Task: estimate the r2SCAN meta-GGA result for ScTi8N11 (space group C2/m).
Answer: E_form -1.77 eV per atom

Q: What does r2SCAN meta-GGA give for Fe2MoSi (space group Fm-3m)?
A: The E_form is -0.06 eV per atom.

Q: What does r2SCAN meta-GGA give for SmPt2Ge2 (space group P4/nmm, No. 129)?
A: The E_form is -0.98 eV per atom.

Task: estimate the r2SCAN meta-GGA result for Ti10Ge5N18 (space group Cm, No. 8).
Answer: E_form -1.18 eV per atom

Q: What does r2SCAN+rVV10 give for Si9C9F (space group P3m1, No. 156)?
A: The E_form is -0.49 eV per atom.

Task: estimate the PBE0 result for CrV5F24 (space group P-1, No. 2).
Answer: E_form -3.00 eV per atom

Task: estimate the r2SCAN meta-GGA result for Cu3Cd2Si (space group P4_132, No. 213).
Answer: E_form -0.01 eV per atom

Q: What does r2SCAN meta-GGA give for TiV2Ru2 (space group I4/mmm, No. 139)?
A: The E_form is -0.52 eV per atom.

Q: What does r2SCAN+rVV10 give for FeAlVO4 (space group Imma, No. 74)?
A: The E_form is -2.56 eV per atom.

Q: What does r2SCAN meta-GGA give for LiY4AlSi2 (space group Pmm2)?
A: The E_form is -0.48 eV per atom.

Q: What does HSE06+D3 give for Au3Sb4P8IF48 (space group P-1)?
A: The E_form is -2.29 eV per atom.

Q: What does r2SCAN meta-GGA give for NbMoFeCoSi2 (space group Pmn2_1, No. 31)?
A: The E_form is -0.47 eV per atom.

Task: estimate the HSE06 hybrid DFT result for double perovskite Ba2ScNbO6 (space group Fm-3m, No. 225).
Answer: E_form -3.24 eV per atom

Task: estimate the HSE06 hybrid DFT result for MgZnPBr (space group Pna2_1, No. 33).
Answer: E_form -0.82 eV per atom

Task: estimate the r2SCAN+rVV10 result for Sr2La3Ge3 (space group P6_3/mcm, No. 193).
Answer: E_form -0.78 eV per atom

Q: What does r2SCAN meta-GGA give for WMn4Ge4 (space group I4/m, No. 87)?
A: The E_form is 0.06 eV per atom.

Task: estimate the r2SCAN meta-GGA result for BiPO4 (space group I41/a).
Answer: E_form -2.04 eV per atom
Measurements on BiPO4 (monoclinic, P21/c) find a formation enthalpy of -1173 kJ/mol.

Q: What does r2SCAN+rVV10 give for BaLaHOF2 (space group P4/nmm, No. 129)?
A: The E_form is -3.28 eV per atom.

Q: What does r2SCAN meta-GGA give for Nb4Co3NiSn4H (space group Cm) (no spin)?
A: The E_form is -0.18 eV per atom.

Q: What does r2SCAN+rVV10 give for CuNi2Te2 (space group Pmm2)?
A: The E_form is -0.08 eV per atom.

Q: What does r2SCAN meta-GGA give for Co2HfTe2 (space group P-3m1, No. 164)?
A: The E_form is -0.30 eV per atom.

Q: What does r2SCAN+U+rVV10 give for WMoO6 (space group P2_1/m, No. 11)?
A: The E_form is -1.99 eV per atom.

Task: estimate the r2SCAN meta-GGA result for Hf9Ti3Os8Pd8 (space group C2/m, No. 12).
Answer: E_form -0.75 eV per atom

Task: estimate the r2SCAN+rVV10 result for GdSnI8O23Cl (space group P1, No. 1).
Answer: E_form -0.69 eV per atom

Task: estimate the r2SCAN meta-GGA result for TaW3Ir4Pt4 (space group Amm2, No. 38).
Answer: E_form -0.36 eV per atom

Q: What does r2SCAN+rVV10 give for Cs3AsSe3 (space group P2_13, No. 198)?
A: The E_form is -1.10 eV per atom.

Task: estimate the r2SCAN+rVV10 result for CoCuZn2Sb2 (space group I-42d).
Answer: E_form -0.03 eV per atom

Task: estimate the r2SCAN+rVV10 result for Si15C13O4 (space group I-4m2, No. 119).
Answer: E_form -0.75 eV per atom

Task: estimate the r2SCAN meta-GGA result for MoPt3 (space group C2/m, No. 12).
Answer: E_form -0.32 eV per atom

Q: What does r2SCAN+U give for Mg13Ni4TcO18 (space group P4/nmm, No. 129)?
A: The E_form is -2.48 eV per atom.

Task: estimate the r2SCAN meta-GGA result for Ni6Ge6P (space group Pmn2_1, No. 31).
Answer: E_form -0.24 eV per atom

Q: What does r2SCAN+U+rVV10 give for Co4(H2PO3)(H3PO2)(H2PO2)2Cl5·3H2O (space group P1, No. 1)?
A: The E_form is -1.19 eV per atom.